Calculated properties

At the PET-OMat-S (machine-learned potential) level, AuCuIn in I4mm shows an elastic constant C44 of 32.88 GPa and a Poisson's ratio (Hill average) of 0.413.